PBE0@PBE predicts that In3GaTe2Se2 (Cm) has a theoretical E_g^dir of 1.164 eV.